Computed values

* single gas-phase pair of neutral He and Li atoms, minimum-energy electronic state among those found: scalar-relativistic r²SCAN energy of the next electron configuration found above the lowest (0.05 Å apart) 0.15 eV, energy of the next electron configuration found above the lowest (0.07 Å apart) 0.31 eV, energy of the next electron configuration found above the lowest (0.1 Å apart) 0.69 eV, energy of the next electron configuration found above the lowest (0.2 Å apart) 0.73 eV
* single gas-phase pair of neutral I and Re atoms, minimum-energy electronic state among those found: scalar-relativistic r²SCAN energy of the next electron configuration found above the lowest (0.5 Å apart) 0.97 eV, energy of the next electron configuration found above the lowest (0.6 Å apart) 0.79 eV, energy of the next electron configuration found above the lowest (0.7 Å apart) 0.85 eV, energy of the next electron configuration found above the lowest (0.8 Å apart) 0.94 eV, energy of the next electron configuration found above the lowest (0.9 Å apart) 0.97 eV, energy of the next electron configuration found above the lowest (1 Å apart) 0.92 eV
* an isolated pair of neutral Ga and Sr atoms, lowest electronic state found: scalar-relativistic r²SCAN energy of the next electron configuration found above the lowest (0.7 Å apart) 0.52 eV, energy of the next electron configuration found above the lowest (0.8 Å apart) 0.10 eV, energy of the next electron configuration found above the lowest (0.9 Å apart) 0.22 eV, energy of the next electron configuration found above the lowest (1 Å apart) 0.50 eV, energy of the next electron configuration found above the lowest (1.1 Å apart) 0.67 eV, energy of the next electron configuration found above the lowest (1.2 Å apart) 0.72 eV
* an isolated pair of neutral Br and Nb atoms, lowest electronic state found: scalar-relativistic r²SCAN energy of the next electron configuration found above the lowest (0.45 Å apart) 0.06 eV, energy of the next electron configuration found above the lowest (0.5 Å apart) 0.41 eV, energy of the next electron configuration found above the lowest (0.6 Å apart) 0.48 eV, energy of the next electron configuration found above the lowest (0.7 Å apart) 0.65 eV, energy of the next electron configuration found above the lowest (0.8 Å apart) 0.37 eV, energy of the next electron configuration found above the lowest (0.9 Å apart) 0.11 eV
* pair of neutral V atoms in vacuum, minimum-energy electronic state among those found: scalar-relativistic r²SCAN energy of the next electron configuration found above the lowest (1.2 Å apart) 0.42 eV, energy of the next electron configuration found above the lowest (1.3 Å apart) 0.08 eV, energy of the next electron configuration found above the lowest (1.4 Å apart) 0.13 eV, energy of the next electron configuration found above the lowest (1.5 Å apart) 0.49 eV, energy of the next electron configuration found above the lowest (1.6 Å apart) 0.02 eV